Computed values

TiN(111) with NH adsorbed at 100% of the lattice positions that the next N atoms would occupy, C atom (in CH3O3S, which has no bond to the surface; bonded to 3 H and S) of reacted MeSO3H (split into CH3O3S (with no bond to the surface) and H (on N)), adsorbed at an areal density of 1.08/nm² by r²SCAN ΔSCF on r²SCAN+rVV10 geometries (remark: not checked against measurements; an idealized termination; other products may be lower) -> initial-state part of the C 1s shift (relative to C bonded to 3 H and S in gaseous MeSO3H, after adding the adsorbate-free surface's work function) -2.57 eV
SiO2/4H-SiC (polar faces), C atom (bonded to 3 Si at 1.79 to 1.80 Å; 2.0 Å from the defect's centre; 5.9 Å into the 4H-SiC from the interface at the C face (000-1) of 4H-SiC) at a Si vacancy (charge -2; spin moment 2 μB; 3.8 Å into the 4H-SiC from the interface at the C face (000-1) of 4H-SiC) in a stack by PBEsol ΔSCF on HSE06 geometries (remark: atoms' shifts narrowly missed their lab check; one small model of the interface) -> C 1s core-level shift in the initial-state approximation, relative to the average for atoms inside the 4H-SiC in the absence of the defect -1.79 eV, final-state (FS) part of the carbon 1s photoemission line shift from the interior average of the 4H-SiC in the absence of the defect -0.60 eV
bare Cu(100), C atom (bonded to 3 H and Si; one of 2 alike) of intact adsorbed SiMe2(NMe2)2, coverage 0.99 per nm² by r²SCAN ΔSCF on r²SCAN+rVV10 geometries (remark: not checked against measurements) -> initial-state part of the C 1s shift (relative to C bonded to 3 H and Si in gaseous SiMe2(NMe2)2, after adding the adsorbate-free surface's work function) 1.80 eV
bare hexagonal La2O3(0001), C atom (bonded to 3 H and C) of intact adsorbed acetic acid, coverage 0.83 per nm² by r²SCAN ΔSCF on r²SCAN+rVV10 geometries (remark: not checked against measurements; at best metastable, as a reacted form is lower) -> C 1s chemical shift in the initial-state approximation, referenced to carbon bonded to 3 H and one C in the free AcOH molecule -0.88 eV
hydroxylated (001) face of monoclinic-phase ZrO2 bearing 7.5 bridging OH groups per square nanometer, C atom (in C2H3O2; bonded to 2 O and C) of reacted acetic acid (split into C2H3O2 (on Zr) and H (on O)), adsorbed at an areal density of 0.93/nm² by r²SCAN ΔSCF on r²SCAN+rVV10 geometries (remark: not checked against measurements; other products may be lower) -> C 1s chemical shift in the initial-state approximation, referenced to carbon bonded to 2 O and one C in the free AcOH molecule -0.03 eV